Computed values

According to r²SCAN, EuZn2SiGe in Cmcm has a total magnetic moment per atom of 1.39 Bohr magnetons per atom.

According to r2SCAN+D3(BJ), Sb3AsP12 in R3m (remark: doubtful: it includes the strain energy of another functional's geometry) has a heat of formation of 0.19 eV per atom.

According to HISS, the (100) surface of Ba4SbTe2Br in I4/mmm (10.3 Å film) has a calculated band gap E_g of 1.37 eV.

At the LDA level, Y3Ag2Si4 in C2/m shows a calculated band gap E_g of 0.00 eV.